When CH3CH2CH3 adsorbed on Ni/Si-terminated NiSi(010) (axes b < a < c) is calculated with optB88-vdW//rev-vdW-DF2 (remark: the same calculation in rev-vdW-DF2 missed its lab check on binding energies), the G_ads (harmonic), 10 Pa, 200 °C is 0.68 eV, the G_ads (harmonic), 10 Pa, 300 °C is 0.89 eV and the G_ads (harmonic), 10 Pa, 400 °C is 1.10 eV.
We ran ωB97M-V/C-PCM//B3LYP-D4 on the aqueous cleavage of the Si-Ge bond of SiH2(GeH3)-GeH3 (a cluster model of SiGe) by F⁻ (3 further explicit waters, etchant at 1 mol/L, associative path) (remark: this method missed its lab check; the change with temperature is unreliable; ωB97M-V's barriers for Ge and SiGe are far above those from measured etch rates) and found that its log10 of the pseudo-first-order Eyring rate constant per bond in s⁻¹ at 80 °C and 1 mol/L etchant is 1.1.
When the addition channel of the gas-phase WO2Cl2 + HCl reaction leading to WO(OH)Cl3 is calculated with ωB97M-V//ωB97X-D3(BJ), the Eckart transmission coefficient for the highest-energy transition state at 100 °C is 2.7, the Eckart transmission coefficient for the highest-energy transition state at 200 °C is 1.8, the Eckart transmission coefficient for the highest-energy transition state at 300 °C is 1.5 and the Eckart transmission coefficient for the highest-energy transition state at 400 °C is 1.3.
We ran r2SCAN ΔSCF on a Ti atom (bonded to 5 N at 2.08 to 2.15 Å and 1 O at 2.14 Å; bonded to the added O; 2.1 Å into the electrode from the electrode's outer plane against the amorphous SiO2) at O on N's site (4.2 Å into the electrode from the electrode's outer plane against the amorphous HfO2) in a stack of metal-insulator-metal stack of amorphous HfO2 and amorphous SiO2 with TiN(001) electrodes (oxygen excess of 1.7 nm⁻²) (remark: atoms' shifts narrowly missed their lab check; one small model of the interface) and found that its Ti 2p CLS vs. the same atom with the defect absent is -0.01 eV.
We ran rev-vdW-DF2 on Mo((CH3)3CN)2(HN(CH3)2)(NH) adsorbed on Mo/N-terminated β-Mo2N(001) and found that its d_min(Mo_ads-Mo_surf) is 2.78 angstrom, its minimum adsorbate–surface H–Mo distance is 2.14 angstrom, its minimum adsorbate–surface N–Mo distance is 1.98 angstrom, its longest C-C bond length in the adsorbate is 1.54 angstrom, its d_max(Mo-N) within the adsorbate is 2.38 angstrom and its d_max(C-N) within the adsorbate is 1.48 angstrom.
When a (111) superlattice of perovskite SrTiO3 and SrZrO3 (2 and 2 cation planes in turn, stress-free, space group Pc, pseudocubic axes a ≤ b ≤ c, single domain at 0 K and fixed strain) is calculated with DFT-PBEsol (remark: the same calculation in r2SCAN+rVV10 missed its lab check; omits the quantum motion that keeps real SrTiO3 non-polar), the isotropic average of the static dielectric tensor is 156, the static dielectric constant along the stacking direction is 91.8, the static relative permittivity along the a axis is 140, the static κ along the b axis is 164 and the static dielectric tensor component ε_cc is 164.
We ran rev-vdW-DF2 on an ordered monolayer of the carboxylic acid C13H26O2 (R-COOH → RCOO* + H*, R = dodecyl, H* on a surface anion) on bare α-Al2O3(0001) (5.11 molecules per nm², 1 per cell) (remark: this kind of calculation missed its lab check; such tilts were far too large) and found that its cant angle of the chains from the surface normal is 31 deg.
We ran B2GP-PLYP-D3(BJ)//ωB97X-D3(BJ) on dissociative electron ionisation of an isolated RuI(CO) molecule into RuI⁺, neutral CO and 2 outgoing electrons (remark: not checked against measurements; a ground state's spin is unsure) and found that its thermodynamic threshold (T = 0 K) is 9.73 eV.
When the H-Ti pair (H_i–Ti_Si) in beta-trisilicon tetranitride (charge -2, spin 1/2, about Cs symmetry, nucleus: Ti with 1 H at 1.78 Å and 4 N at 1.93 to 2.07 Å, part of the defect and with the most spin) is calculated with r2SCAN on HSE06 geometries (remark: transition-metal guests' couplings missed their lab check; the orbital term is left out, and may be large; in a test radical the isotropic part was over 25% off the all-electron value), the ⁴⁷Ti anisotropic hyperfine coupling b (A∥ = a + 2b) is 13.9 MHz.
When interstitial O at the coincidence interface of tetragonal MoSi2(110) with β-Si3N4(0001) (one impurity atom per 0.53 nm², near-coincidence match of 3:1 surface cells, in-plane rotation 29.9°, misfit accommodated by straining Si3N4 3.1% and 2.8%) is calculated with RPBE (remark: the same calculation in r2SCAN missed its lab check; an idealized interface, with no sites tried inside the Si3N4; the fracture surfaces are metastable; includes a transfer of charge that parted faces wouldn't have), the Rice-Wang change in work of separation per solute atom, solute on the Si3N4 fracture surface (negative if embrittling) is 1.83 eV.
We ran B2GP-PLYP-D3(BJ)//ωB97X-D3(BJ) on gaseous B(vinyl)2 (name: divinylboron) (remark: not checked against measurements; spin-contaminated) and found that its IP_vert is 6.20 eV, its adiabatic ionization energy (AIE) is 6.13 eV, its vertical electron affinity (VEA) is 0.24 eV and its adiabatic electron affinity EA_ad is 0.52 eV.
When NH2* + O* → NH* + OH* on Al-terminated Al3Ta(110) is calculated with optB88-vdW//rev-vdW-DF2 (remark: not checked against measurements), the reaction energy for separately adsorbed reactants and products is 0.42 eV.
When the gas-phase reaction BH2(SiH3) → BH2 + SiH3 is calculated with a collision-limit estimate on r2SCAN-D4//PBE0-D3(BJ) (remark: not checked against measurements), the log10(k∞,max/s⁻¹) at 200 °C is -19.6, the log10(k∞,max/s⁻¹) at 300 °C is -13.1 and the log10(k∞,max/s⁻¹) at 400 °C is -8.6.
We ran r2SCAN-D4/SMD//B3LYP-D4 on the aqueous cleavage of the Si-N bond of Si(NH2)2F-NHSiH3 (a cluster model of silicon nitride) by HF2⁻ (1 further explicit water, etchant at 1 mol/L, associative path) (remark: this method missed its lab check; in ωB97M-V/SMD it lies below a neighboring minimum, so is no barrier from that side; with so few waters the separated reactants lie too high, so the etchant seems too reactive) and found that its TS2 free energy vs. free reactants (2 H transfers, 25 °C) is 1.9 kJ/mol, its relative Gibbs energy of TS4 (hydrogen transfer, 25 °C, separated reactants taken as zero) is 7.2 kJ/mol and its Gibbs free energy of TS6 (Si-N bond cleavage) relative to the separated reactants at 25 °C is 20.9 kJ/mol.
We ran r2SCAN+rVV10 on AsH3/a-SiO2 with 4.1 surface OH groups per nm² (not dissociated, surface concentration 0.69E14 cm-2) (remark: one small patch, and a learned potential made the glass; the surface is metastable, as it has a lower form) and found that its d_min(As_ads···H_surf), nonbonded is 2.42 angstrom and its largest change in arsenic-hydrogen bond length on adsorption is -0.012 angstrom.
When an As atom (bonded to 2 H and C) of gaseous (tert-butyl)arsine (AsH2(tBu)) (in the isolated-molecule limit) is calculated with r2SCAN on r2SCAN+rVV10 geometries, the As Bader charge (ground state) is 0.68 e and the Bader charge of As with the core hole (hole charge included) is 0.54 e.
When the vacancy-B pair (Va_Al–B_Al) in aluminium nitride (charge 0, spin 3/2, about C1 symmetry, nucleus: N with 1 B at 1.59 Å and 2 Al at 1.93 to 1.94 Å, with the most spin) is calculated with hybrid DFT (HSE06), the ¹⁴N Fermi contact hyperfine constant is 9.92 MHz, the b(¹⁴N) in A∥ = a + 2b is 12.3 MHz, the C_Q(¹⁴N) is 4.42 MHz, the η_EFG is 0.49, the Voronoi spin population of the atom is 0.785 electrons and the l = 0 projected spin population in the atom's PAW sphere is 0.021 electrons.
We ran ωB97X-D3(BJ) on the saddle point for the gas-phase Al(C2H5)3 + Si2H6 → Al(C2H5)2(SiH3) + SiH3CH2CH3 silylation reaction (on the singlet surface) and found that its abs(ν_imag) is 307 cm^-1, its r_Al–Si (extra reactant–reactant bond) is 2.57 angstrom, its Mayer bond order of the extra aluminum–silicon bond connecting the two reactant fragments is 0.35 and its Σq_Hirshfeld (atoms of reactant 1) is 0.02 e.
We ran DFT (r2SCAN) on an O atom (bonded to 3 Ga; 2.58 Å from the defect) at an O vacancy (charge 0; the missing O was bonded to 1 Ga and 2 Zn; nearest metals Ga at 1.5 Å, Zn at 1.6 Å, Zn at 2.0 Å, Ga at 3.1 Å and Zn at 3.6 Å) in amorphous Ga-Zn oxide (Ga:Zn = 1:2) (remark: such values missed their lab check; a learned potential made the glass) and found that its ¹⁷O QCC (C_Q) is 4.48 MHz and its quadrupolar asymmetry is 0.48.
When a surface Zn atom (bonded to 4 O; 1.6 Å below the adsorbate-free surface's top heavy atom) beside the adsorbed product of the step Ta(NMe2)5 → Ta(NMe2)4* + NMe2* on bare, unpassivated amorphous InGaZnO4 (θ = 0.86 nm⁻²) is calculated with r2SCAN+rVV10 (remark: one small patch, and a learned potential made the glass; the product may have lower forms), the distance from Zn to its nearest bonded O neighbour is 1.92 angstrom and the max. Zn-O bond distance is 2.03 angstrom.
When the oxidation of the Ge–Si bond in Ge(OSiH3)3-SiH3 (a cluster model of SiGe beneath its native oxide) by HO2⁻ in aqueous solution (3 additional explicit water molecules, 1 M etchant, stepwise oxidation) is calculated with PBE0-D3(BJ)/SMD//B3LYP-D4 (remark: this method missed its lab check), the reactant-complex free energy at 25 °C, referenced to the free reactants is 25.9 kJ/mol, the ΔG of the first intermediate (adduct) vs. separated reactants at 25 °C is -5.5 kJ/mol, the Gibbs energy of the second transition state relative to the separated reactants (Si-O forms and Ge-O breaks, 25 °C) is 19.6 kJ/mol, the Gibbs energy of the second intermediate relative to the separated reactants (with the bond whole, 25 °C) is 1.0 kJ/mol, the Gibbs energy of the third intermediate relative to the separated reactants (with the bond broken and nothing in its place, 25 °C) is -56.3 kJ/mol and the Gibbs energy of the fourth transition state relative to the separated reactants (Ge-O forms and O-O breaks, 25 °C) is -17.2 kJ/mol.
We ran DD-r2SCAN on Tc on Hf's site in baddeleyite-type HfO2 (net spin 0 μB at charge -3 and 1 μB at charge -4, in a metastable form at charge -3) (remark: one charge is never the lowest (negative U); a lower electronic state was found) and found that its (4-/3-) charge transition level above the VBM is 4.30 eV and its (4-/3-) charge transition level below the CBM is 2.28 eV.
When the gas-phase reaction GeCl(NH2)3 → Ge(NH2)3 + Cl is calculated with CCSD(T)//PBE0-D3(BJ), the bond dissociation energy at 298 K (as an enthalpy) is 413.6 kJ/mol.
We ran HSE06 on r2SCAN geometries on a Ga atom (neighbours O at 1.82, 1.85, 1.89 and 1.96 Å; nearest metal Zn at 2.87 Å; 1.78 Å from the defect) at an O vacancy (charge +1; the missing O was bonded to 3 Ga; nearest metals Ga at 1.6 Å, Ga at 1.8 Å, Ga at 1.9 Å, Ga at 3.3 Å and Zn at 3.5 Å) in amorphous oxide of Ga and Zn in the atomic ratio 2:1 (remark: not checked against measurements; a learned potential made the glass; it may ionize in a larger cell; this method's Ga and In couplings were 30 to 70% too small in two measured radicals; the isotropic part lacks core polarization; this form is never the stable one in HSE06) and found that its isotropic average Tr(A)/3 of the ⁶⁹Ga hyperfine tensor is 163 MHz, its principal ⁶⁹Ga hyperfine coupling constant of smallest magnitude is 158 MHz, its principal ⁶⁹Ga hyperfine coupling constant of intermediate magnitude is 159 MHz and its largest-magnitude principal value of the ⁶⁹Ga hyperfine tensor is 171 MHz.